Calculated properties

## orthorhombic Mn₃FeNi₁₂ (space group Cmmm, #65), V_Ni⁰ (site 4 of 5), 32-atom cell, chemical potentials of the pure elements
LDA results
remark: doubtful: it includes the strain energy of another functional's geometry
formation energy: 2.3 eV

## tetragonal HfTi₂NbN₄ (space group P4mm, #99), Ti_Nb⁰, 32-atom cell, chemical potentials of the pure elements
r²SCAN+SOC results
formation energy: -1.6 eV

## orthorhombic Al₅AsSb₄ (space group Imm2, #44), V_Sb⁰ (site 1 of 2), 50-atom cell, chemical potentials of the pure elements
HSE06 results
remark: doubtful: it includes the strain energy of another functional's geometry
formation energy: 3.9 eV

## YLuSc2O6 (space group R3), neutral Sc vacancy (site 2 of 2), 40-atom cell, from the pure elements
r2SCAN results
formation energy: 14.2 eV

## tetragonal MgPdGa (space group I4mm, #107), V_Mg⁰, 27-atom cell, chemical potentials of the pure elements
r2SCAN results
formation energy: 1.4 eV

## trigonal Sr₂Ag₂PBi (space group P3m1, #156), V_Sr⁰ (site 2 of 2), 24-atom cell, chemical potentials of the pure elements
r²SCAN+SOC results
remark: doubtful: it includes the strain energy of another functional's geometry
formation energy: 2.7 eV

## hexagonal SrAgSi (space group P6₃/mmc, #194), Ag_Si⁰, 24-atom cell, chemical potentials of the pure elements
PBEsol results
formation energy: 0.4 eV

## rhombohedral InGa₃N₂Sb₂ (space group R3m, #160), V_Ga⁰ (next to 4 Sb), 32-atom cell, chemical potentials of the pure elements
r²SCAN+D3(BJ)-ATM+SOC results
remark: doubtful: it includes the strain energy of another functional's geometry
formation energy: -0.3 eV

## tetragonal Ca₂GaBi₄ (space group I4/mmm, #139), Ga_Bi⁰, 28-atom cell, chemical potentials of the pure elements
r2SCAN results
formation energy: 0.6 eV

## åkermanite-type Ba₂CoGe₂O₇, Hᵢ⁰, 24-atom cell, chemical potentials of the pure elements
r²SCAN+rVV10 results
remark: doubtful: it includes the strain energy of another functional's geometry
formation energy: 1.6 eV

## PbCd2Se3 (space group C2/c), neutral Se vacancy (site 2 of 2), 36-atom cell, from the pure elements
HSE06 results
remark: doubtful: it includes the strain energy of another functional's geometry
formation energy: 2.7 eV

## Fe2Co2PtNi3 (space group Pmm2), neutral O interstitial, 32-atom cell, from the pure elements
r²SCAN+rVV10 results
formation energy: -0.4 eV

## tetragonal La₂Au₃ZnGa₄ (space group P4̄m2, #115), La_Au⁰ (4-fold site), 30-atom cell, chemical potentials of the pure elements
PBEsol results
formation energy: 1.9 eV

## rhombohedral CdZn₅S₆ (space group R3, #146), Hᵢ⁰, 24-atom cell, chemical potentials of the pure elements
HSE06 results
remark: doubtful: it includes the strain energy of another functional's geometry
formation energy: 2.4 eV

## monoclinic CoAlSi (space group P2₁/m, #11), V_Si⁰, 36-atom cell, chemical potentials of the pure elements
PBEsol results
formation energy: 2.5 eV

## cubic Cu₃PS₄ (space group P4̄3m, #215), V_Cu⁰, 32-atom cell, chemical potentials of the pure elements
PBEsol results
formation energy: 0.3 eV